MoF₆ (space group P3̄1m) (at 2 GPa) was studied in DSH, where its calculated bandgap equals 8.90 eV.